Computed values

[RPBE//r2SCAN+rVV10] I/Si(100), coverage 13.5 I nm⁻², adsorbed on the clean p(2×2) buckled-dimer reconstruction, reaction I(g) → I(surface), 1.18 nm² supercell (remark: r2SCAN+rVV10 missed its lab check on metals; a rebuilt layer, which a real surface needn't reach): cumulative average reaction energy up to this coverage, starting from zero = -1.48 eV
[r2SCAN+rVV10] Au(100) surface carrying 17.8 adsorbed chlorine atoms per nm², with no termination before adsorption, reaction 1/2 Cl2(g) → Cl(surface), 1.34 nm² supercell (remark: this method missed its lab check; a lower structure may exist; a rebuilt layer, which a real surface needn't reach): cumulative average reaction energy up to this coverage, starting from zero = -0.82 eV, mean energy of reaction for raising the coverage from 11.9 per nm² to this value = -0.44 eV
[rev-vdW-DF2//r2SCAN+rVV10] InP (110) surface, bare before adsorption, with 0.7 × 10¹⁴ O atoms/cm² adsorbed, reaction H2O(g) → O(surface) + H2(g), 1.47 nm² supercell (remark: r2SCAN+rVV10 missed its lab check on metals; this coverage is unstable against its neighbours, or a lower structure was missed): cumulative average reaction energy up to this coverage, starting from zero = 0.63 eV
[rev-vdW-DF2//r2SCAN+rVV10] (010)-oriented NiSi (Pnma axes, b shortest) with 28.3 oxygen atoms per square nanometer adsorbed on its previously bare surface, reaction H2O(g) → O(surface) + H2(g), 1.13 nm² supercell (remark: not checked against measurements; a rebuilt layer, which a real surface needn't reach; r2SCAN+rVV10's magnetism here may be an artefact; the starting surface has a lower form): cumulative average reaction energy up to this coverage, starting from zero = -1.37 eV